Simulation summary

PBEsol on HSE06 geometries run on MgO (Fm-3m), N on O's site next to N on O's site, charge -1, spin 1/2, about D2h symmetry, nucleus: Mg with 5 O at 2.11 to 2.13 Å and 1 N at 2.12 Å, 2.12 Å from the atom with the most spin, mean of 4 alike (remark: the isotropic part lacks core polarization) finished: A_iso(²⁵Mg) = -3.25 MHz, b(²⁵Mg) = (A∥ − a)/2 = -0.78 MHz
DD-PBE0 on HSE06 geometries run on beta-Si3N4, complex formed by a substitutional Mg impurity at the Si site and a substitutional Ge impurity at the Si site, charge -1, spin 1/2, about Cs symmetry, nucleus: Mg with 4 N at 1.92 to 2.00 Å, part of the defect, 2.0 Å from the atom with the most spin (remark: the isotropic part lacks core polarization) finished: A_iso(²⁵Mg) = 2.87 MHz, b(²⁵Mg) = (A∥ − a)/2 = -0.18 MHz